Computed values

Within r2SCAN+rVV10, NpGaCl4 [R-3m, no. 166] is found to have a minimum Np–Cl interatomic distance of 2.74 Å and a minimum Ga–Cl interatomic distance of 3.08 Å.

Within r2SCAN+U, Ir2NiF9 [P321, no. 150] is found to have a bulk modulus divided by modulus of rigidity of 1.48, a longitudinal sound velocity of 3.44 km s⁻¹, a transverse wave speed cT of 2.05 km s⁻¹, a Debye-averaged speed of sound of 2.27 km s⁻¹, a characteristic Debye temperature Θ of 289 K and a theoretical minimum κL of 0.77 W/(m K).

Within r2SCAN+U, Ni3TeO6 [R3, no. 146] is found to have a shear modulus of elasticity of 86.5 GPa, a modulus of elasticity in tension of 224 GPa, a Poisson's ratio of 0.29, a D_calc of 6.36 g/cc, a bulk modulus (K) of 181 GPa and a universal anisotropy of 0.02.

Within r2SCAN+U, AlMoO9P2 [P4/ncc, no. 130] is found to have a maximum local spin magnetic moment μ_spin within a sphere of 0.43 μB and an E(best non-AM order) − E(best AM order) of 0.0 meV per magnetic atom.

Within DFT-r2SCAN, RhMo2Ta6 [C2/m, no. 12] is found to have a shear modulus of elasticity of 109 GPa, a modulus of elasticity in tension of 284 GPa, a Poisson's ratio of 0.30, a D_calc of 15.1 g/cc, a bulk modulus (K) of 235 GPa and a universal anisotropy of 0.04.

Within DFT-r2SCAN, InMg4Y5 [P4/mmm, no. 123] is found to have a magnetization of 0.004 T and an electron spin polarisation at εF of -1 %.

Within DFT-HSE06, ZnCeSbO [P4/nmm, no. 129] is found to have a computed Eg of 0.62 eV.

Al2CuRh2NiTi2 [P-4m2, no. 115] was studied in DFT-r2SCAN, where its Ti-site Vzz equals -0.20 ×10²¹ V/m², its η of the EFG at Ti equals 0.95, its unsigned quadrupole coupling constant (QCC) of Ti equals 1.22 MHz, its highest Ti NQR frequency equals 0.236 MHz, its Ni-site Vzz equals -0.19 ×10²¹ V/m² and its η of the EFG at Ni equals 0.10.

ZnPd2Mg2 [Immm, no. 71] was studied in DFT-r2SCAN, where its Mg-site Vzz equals -1.34 ×10²¹ V/m², its η of the EFG at Mg equals 0.48, its unsigned quadrupole coupling constant (QCC) of Mg equals 6.45 MHz, its highest Mg NQR frequency equals 1.86 MHz, its Pd-site Vzz equals -12.7 ×10²¹ V/m² and its η of the EFG at Pd equals 0.44.

PdMnTe4 [C2/m, no. 12] was studied in r2SCAN+rVV10, where its magnitude of the spin contribution to the manganese magnetic moment in the presence of SOC equals 3.70 μB and its magnitude of the spin contribution to the tellurium magnetic moment in the presence of SOC equals 0.11 μB.

Within DFT-r2SCAN, PtPdGe2 [Pmn2_1, no. 31] is found to have a volume-normalised absorption cross-section of a small spherical particle in water over 400–700 nm of 13 μm²/μm³ and a volume-normalised absorption cross-section of a small spherical particle in water over 700–1350 nm of 5.7 μm²/μm³.

Within r2SCAN+U, Ba5Co4MnO14 [P21] is found to have an effective mass of electrons of 9.20 m0.

Within r2SCAN+rVV10, ZrLa2CaAs4 [P2/m, no. 10] is found to have a C11 of 140 GPa, a C12 of 39.5 GPa, a C13 of 53.5 GPa, a C22 of 133 GPa, a C23 of 52.6 GPa and a C33 of 122 GPa.

Within DFT-r2SCAN, Nb2Ca2O7 [C2/m, no. 12] is found to have a n(Nb 4d) per atom summed over filled states of 2.6, a mean energy of the filled niobium 4d states measured from the valence band edge of -2.75 eV, a n(O 2p) per atom summed over filled states of 5.0 and a mean energy of the filled oxygen 2p states measured from the valence band edge of -1.48 eV.

GdYS2F2 [P4mm] was studied in DFT-r2SCAN, where its E_form equals -3.33 eV/atom.

Within r2SCAN+rVV10, NbKS4 [C2/c, no. 15] is found to have a C46 of 0.1 GPa.

SrCaGaSi [Amm2] was studied in DFT-r2SCAN, where its PDOS(EF) of strontium 4d orbitals per eV per atom of Sr equals 0.27, its PDOS(EF) of calcium 3d orbitals per eV per atom of Ca equals 0.30, its PDOS(EF) of gallium 4s orbitals per eV per atom of Ga equals 0.011, its PDOS(EF) of gallium 4p orbitals per eV per atom of Ga equals 0.41 and its PDOS(EF) of silicon 3p orbitals per eV per atom of Si equals 0.20.

Within DFT-r2SCAN, TaP3 [Imm2, no. 44] is found to have an ε2 at 3 eV excluding the intraband (Drude) term of 18 and an ε2 at 5 eV excluding the intraband (Drude) term of 19.

InCu3Pd12 [P4/mmm, no. 123] was studied in DFT-r2SCAN, where its n(Pd 4d) per atom summed over filled states equals 9.3, its EF-referenced center of mass of the occupied Pd 4d partial DOS equals -2.63 eV, its n(Cu 3d) per atom summed over filled states equals 9.8, its EF-referenced center of mass of the occupied Cu 3d partial DOS equals -2.08 eV, its n(In 5s) per atom summed over filled states equals 1.1 and its EF-referenced center of mass of the occupied In 5s partial DOS equals -6.39 eV.

Within r2SCAN+U, CrCuF5 [C2/c, no. 15] is found to have a Cu-site Vzz of 25.8 ×10²¹ V/m², a η of the EFG at Cu of 0.02, an unsigned quadrupole coupling constant (QCC) of Cu of 137 MHz, a highest Cu NQR frequency of 68.6 MHz, a Cr-site Vzz of 3.25 ×10²¹ V/m² and a η of the EFG at Cr of 0.80.

Within DFT-r2SCAN, Sr3Cu2Al7 [R-3m] is found to have a n(Cu 3d) per atom summed over filled states of 9.7, an EF-referenced center of mass of the occupied Cu 3d partial DOS of -3.48 eV, a n(Al 3p) per atom summed over filled states of 2.6 and an EF-referenced center of mass of the occupied Al 3p partial DOS of -2.66 eV.

Zn7Ga4Al [P-3m1] was studied in DFT-r2SCAN, where its PDOS(EF) of zinc 3d orbitals per eV per atom of Zn equals 0.009, its PDOS(EF) of gallium 4s orbitals per eV per atom of Ga equals 0.098, its PDOS(EF) of gallium 4p orbitals per eV per atom of Ga equals 0.26 and its PDOS(EF) of aluminum 3p orbitals per eV per atom of Al equals 0.25.

Within DFT-r2SCAN, Ba2Mg17 [R-3m] is found to have an E_form of -0.07 eV/atom.

Within DFT-r2SCAN, Zr5Sn3O [P63/mcm] is found to have a n(O 2p) per atom summed over filled states of 4.9 and an EF-referenced center of mass of the occupied O 2p partial DOS of -6.34 eV.